Calculated properties

Task: estimate the HSE06 result for HfSe3 (P21/m).
Answer: calculated band gap 0.9 eV
In experiments on HfSe3 (P21/m), the optical gap is 1.02 eV (ZrSe3 type, diffuse reflectance spectroscopy).

Task: estimate the G0W0 with spin-orbit coupling result for RbKPbSnBr$_2$Cl$_4$ (P-1).
Answer: calculated band gap 3.0 eV

Task: estimate the HSE06 result for La3BiTe3 (P213).
Answer: calculated band gap 1.0 eV

Task: estimate the HSE06 result for CsLa3P2Se2 (R-3m).
Answer: calculated band gap 1.1 eV

Task: estimate the HSE06 with spin-orbit coupling result for SiSe (silicon monoselenide) (P2$_1$/c).
Answer: calculated band gap 1.0 eV

Task: estimate the HSE06 result for Be$_2$OS (I-42d).
Answer: calculated band gap 4.6 eV

Task: estimate the HSE06 result for Sr5Ga6O14 (Cmc21).
Answer: calculated band gap 4.7 eV

Task: estimate the HSE06 result for Rb$_3$Ac$_2$AuS$_4$ (R-3m).
Answer: calculated band gap 3.0 eV